Computed values

When orthorhombic indium(III) telluride in Cmc2_1 is calculated with rev-vdW-DF2, the calculated bandgap energy is 0.00 eV. When In2Te3 (F-43m) is measured, the band gap is 1.2 eV.
We ran HSE on monoclinic Ta-Ti-Al compound TaTi3Al8 in Cm and found that its calculated bandgap energy is 0.00 eV.
We ran B1WC on trigonal Hf1 S1 Se5 Sn2 in P3m1 (uniaxial [1-100] strain of +1.5%) and found that its calculated bandgap energy is 1.42 eV.
When tetragonal Na4UO5 (sodium uranium oxide) in I4/m is calculated with r²SCAN0, the calculated bandgap energy is 5.06 eV.
We ran HSE on orthorhombic Mo-Ir compound MoIr3 in Cmcm (lattice parameters set to MnIr3 values) and found that its calculated bandgap energy is 0.00 eV.
We ran optB86b-vdW on tetragonal CHN (at 4 GPa) and found that its calculated bandgap energy is 5.57 eV.
We ran HSE on rhombohedral HfCoSi (hafnium cobalt silicide) in R-3m and found that its calculated bandgap energy is 0.00 eV.
When monoclinic C10H24N2NiO6 in C2 (at 4 GPa) is calculated with SCAN, the calculated bandgap energy is 3.26 eV.